Relaxed structures from a DFT study of the gas-phase abstraction Ru(CH2CHCH2)2(cod) + OH → Ru(cyclo[CH2CH2CHCHCH2CHCHCH])(CH2CHCH2)2 + H2O; cod: 1,5-cyclooctadiene

They can include metastable forms and fragments. Learned potentials proposed many of the starting structures.

The products' complex (14 C, 23 H, 1 O and 1 Ru atoms, doublet), relaxed in ωB97X-D3(BJ):
39
pbc="F F F"
Ru -0.915 0.18 -0.226
C -1.943 -1.795 -0.199
H -1.205 -2.562 -0.439
H -2.592 -2.032 0.65
C -2.47 -0.958 -1.208
H -3.464 -0.525 -1.054
C -1.638 -0.399 -2.21
H -2.076 0.363 -2.863
H -0.866 -1.004 -2.69
C -0.976 2.395 -0.667
H -0.754 2.732 -1.684
H -0.397 2.882 0.119
C -2.261 1.88 -0.41
H -2.95 1.771 -1.255
C -2.558 1.197 0.797
H -2.183 1.576 1.752
H -3.529 0.697 0.871
C 0.274 0.849 1.511
H -0.251 1.691 1.97
C -0.234 -0.43 1.777
H -1.114 -0.486 2.426
C 0.597 -1.693 1.729
H 1.232 -1.757 2.632
H -0.086 -2.555 1.775
C 1.448 -1.773 0.456
H 2.452 -1.358 0.628
H 1.611 -2.83 0.191
C 0.796 -1.067 -0.731
H 0.526 -1.744 -1.546
C 1.137 0.251 -1.147
H 1.056 0.479 -2.215
C 1.881 1.19 -0.355
H 3.865 0.253 -0.507
H 2.244 2.102 -0.841
C 1.724 1.168 1.141
H 2.416 0.459 1.627
H 1.987 2.156 1.549
O 4.683 -0.262 -0.403
H 4.533 -1.043 -0.95

The reactants' complex (14 C, 23 H, 1 O and 1 Ru atoms, doublet), relaxed in ωB97X-D3(BJ):
39
pbc="F F F"
Ru -0.663 0.387 -0.217
C -1.928 -1.296 0.553
H -1.334 -2.209 0.5
H -2.468 -1.151 1.494
C -2.487 -0.724 -0.609
H -3.38 -0.099 -0.498
C -1.754 -0.636 -1.82
H -2.19 -0.046 -2.633
H -1.145 -1.476 -2.162
C -0.475 2.306 -1.35
H -0.362 2.262 -2.437
H 0.264 2.922 -0.835
C -1.776 2.149 -0.823
H -2.587 1.905 -1.517
C -1.992 1.949 0.563
H -1.434 2.529 1.302
H -3.003 1.679 0.884
C 0.831 1.34 1.062
H 0.494 2.354 1.293
C 0.213 0.3 1.779
H -0.552 0.583 2.51
C 0.879 -1.033 2.052
H 1.632 -0.92 2.855
H 0.117 -1.725 2.443
C 1.513 -1.636 0.79
H 2.578 -1.366 0.716
H 1.499 -2.735 0.875
C 0.787 -1.222 -0.486
H 0.284 -2.046 -0.999
C 1.163 -0.128 -1.288
H 0.938 -0.191 -2.357
C 2.311 0.799 -0.941
H 3.275 0.299 -1.155
H 2.264 1.668 -1.615
C 2.256 1.276 0.518
H 2.87 0.632 1.165
H 2.708 2.277 0.592
O 0.135 -4.53 0.346
H 0.517 -4.447 -0.552
